First-principles data

compound	case	method	remark	activation barrier (from the adsorbed state) [eV]	transition-state energy (relative to the separated reactants) [eV]	reverse barrier [eV]
α-cristobalite SiO2(101) with 4.9 single silanols per nm²	etch step H(g) → H (on the site's own Si), with the surface's Si-C parted (the first reaction of H• near the Si-O back bond of (*CH2)2(*O)SiF; CH2 in place of two of the site's O neighbours), 1.63 nm² cell	rev-vdW-DF2//r²SCAN+rVV10	r2SCAN+rVV10 missed its lab check on barriers; another bond may react more easily; semilocal DFT tends to lower or remove radicals' barriers	0.58	0.48	0.38